Simulation summary

Q: What does RPBE ΔSCF on r²SCAN+rVV10 geometries give for a surface Ru atom (bonded to 9 Ru, and to C of the adsorbate; 1.2 Å below the adsorbate-free surface's top heavy atom) beside reacted Hf(MeCp)2Me(OMe) (split into C13H17HfO (on O) and CH3 (on Ru)) on Ru(0001), with a quarter layer of O in hcp hollows (2×2) (coverage 0.57 per nm²) (remark: its lab check passed, but had no case like this; other products may be lower)?
A: The Ru 3d5/2 binding energy (referenced to the Fermi level, calibrated to one measured line) is 279.66 eV and the Ru 3d5/2 CLS relative to the substrate component is -0.33 eV.

Task: estimate the HSE06 ΔSCF on r²SCAN+rVV10 geometries result for a Ru atom (bonded to 10 C) of intact adsorbed Ru(EtCp)2 on pristine Cu2O(111) (coverage = 0.81/nm2) (remark: its lab check passed, but had no case like this; another termination may be more stable; the surface is metastable, as it has a lower form; its calibration, in a metal, may not carry over; less sure, as electrons probably drifted into a level that the hole pulls down; less sure for a transition metal in a compound).
Answer: E_B(Ru 3d5/2) (adsorbate-free surface E_vac = 0, calibrated to one experimental line) 285.72 eV

Task: estimate the RPBE ΔSCF on r²SCAN+rVV10 geometries result for a Ru atom (in ORu; bonded to O, and to 2 Ta of the surface) of reacted RuO4 (split into ORu (on Ta) and 3 × O (on Ta)) on bare Ta(110) slab (coverage = 0.81/nm2) (remark: its lab check passed, but had no case like this; its calibration, in a metal, may not carry over; other products may be lower; less sure for a transition metal in a compound).
Answer: Ru 3d5/2 binding energy (referenced to the Fermi level, calibrated to one measured line) 279.02 eV